Calculated properties

We ran r2SCAN on CaNp(PO4)2 (space group C2) and found that its effective mass of holes in the b direction is 5.7 m_0.

When B8O (space group P21/m) is calculated with r2SCAN, the hole mass 5° off [101] is 0.48 m_0, the effective mass of holes in the b direction is 1.3 m_0 and the hole mass 23° off [10−1] is 1.6 m_0.

When C26H20B2Br2N4O4 (space group P-1) is calculated with r2SCAN+rVV10, the effective mass of holes at 17° to the ac-plane normal is 2.3 m_0, the hole mass 7° off [10−1] is 5.5 m_0 and the hole mass 29° off [1−10] is 13 m_0.

When C19H14FNO2 (space group P-1) is calculated with r2SCAN+rVV10, the hole effective mass at 5° from the b axis is 3.8 m_0 and the effective hole mass along a direction tilted 19° from the c axis is 26 m_0.